{"compound": "InGaZnO4 (amorphous, low density, 5.24 g/cm³)", "system": "In atom (neighbours O at 2.06, 2.07, 2.11 and 2.30 Å; H at 1.79 Å; nearest metal Ga at 3.04 Å; 1.79 Å from the defect) at an O vacancy holding two H (charge +2; as one H on metal and a hydroxyl; the missing O was bonded to 2 In and 2 Zn; nearest metals In at 2.0 Å, In at 2.2 Å, Zn at 2.2 Å, Zn at 2.3 Å and Ga at 3.4 Å)", "method": "r²SCAN ΔSCF", "remark": "not checked against measurements; a learned potential made the glass; without the cell's charged background, about 0.2 eV higher per unit of positive charge", "core-level In 3d binding-energy shift (relative to its element's mean in the defect-free film) [eV]": 0.35}